DFT results

NaAuS2 (P4/mbm); DFT-PBEsol; volume per atom: 21 Å3/atom
KRbZnSe2 (Ima2); MACE-MPA-0+D3(BJ) (machine-learned potential); volume per atom: 30 Å3/atom